[r2SCAN] tetragonal Y4MgAg5 intermetallic (P4/mmm, No. 123): incompressibility = 70 GPa